WS3 in P4/ncc | rVV10 | formation energy per atom: -0.4 eV/atom
Mg2CdHgS2Se2 in Pmm2, +3% biaxial strain in the (010) plane | DFT-r2SCAN | atomic volume: 27 Å3/atom
AgTaCl6 in R-3, No. 148, (0001) plane strained biaxially by +1.5%, remaining dimensions unchanged | DFT-r2SCAN | strain energy per atom: 1.252 meV per atom | mean in-plane stress (negative in compression): 0.492 GPa
CoPdPt2N in P4/mmm, No. 123 | DFT (LDA) | average DOS within approximately ±0.2 eV of the Fermi level: 1.267 states/eV per atom | DOS spin polarization near EF: -34.07 % | highest spin moment of any atom: 1.044 μ_B